W$_{2}$Sn$_{2}$TeS$_{7}$ [P1] by rVV10 => longitudinal sound speed in the polycrystalline material 2.928 km/s, S-wave velocity of the polycrystalline material 1.511 km/s, Debye temperature from elastic constants 176.4 K
Al$_{2}$B$_{3}$As$_{3}$Sb$_{2}$ [C2], Ga$_{Al}$ defect (site 2 of 2), substitution level 1/10 by DFT (PBEsol) (remark: doubtful: it relaxed to a cell whose proportions differ from the given one's by over 8%) => energy of substitution 0.0 eV
LaPbO$_{2}$Cl [P2$_{1}$/m], Ba$_{La}$ defect, substitution level 1/6 by rMS-RPBEl => calculated largest energy gap near the Fermi level 3.241 eV, calculated electronic gap between occupied and empty levels 0.261 eV
(110)-oriented Sr$_{2}$OsH$_{6}$ surface [Fm$\bar{3}$m], 5.3 Å thick by AM05 => calculated bandgap energy 2.6 eV
CoPt$_{2}$Ni$_{2}$ [I4mm], Au$_{Pt}$ defect (next to 4 Co, 4 Ni and 4 Pt), substitution level 1/10 by DFT (r2SCAN) => a 2.691 Å, length of lattice vector c 17.66 Å, average nearest-neighbor distance at the 12-coordinate dopant site 2.689 Å, lattice volume change on a per-atom basis 0.798 %
LaMnSbO$_{6}$ [P312] by r2SCAN+rVV10 (remark: doubtful: it includes the strain energy of another functional's geometry) => E$_{form}$ -2.5 eV/atom
Ga2Al2As3Sb [Cm], Ge substituting for Sb (site 2 of 2), 1 in 6 by DFT (PBEsol) => calculated electronic gap between occupied and empty levels 0.000 eV
Zr$_{8}$N$_{2}$O [C2/m], V$_{N}^{0}$ defect, 33-atom supercell, referenced to the pure elements by r2SCAN+SOC (remark: doubtful: it includes the strain energy of another functional's geometry) => ΔE$_{f}$ 4.5 eV
Hf$_{3}$S$_{4}$Te$_{2}$ [C2/m], 2D sheet, 1-layer by rVV10 => conduction band minimum below the vacuum level 5.0 eV
(110)-oriented LiCl surface [F$\bar{4}$3m], 3.8 Å thick by hybrid DFT (HSE06) => average nearest-neighbour interatomic distance 2.250 Å, slab thickness d between the centres of the outermost atoms 2.010 Å, shortest interatomic contact 2.250 Å
(11$\bar{2}$0)-oriented FrLuSe$_{2}$ surface [R$\bar{3}$m], 10.3 Å thick by r2SCAN+rVV10 => conduction band minimum below the vacuum level 2.1 eV
Nb2Te3 [P21/m], (010) surface, 5.4 Å film by DFT (PBEsol) => conduction band minimum below the vacuum level 4.6 eV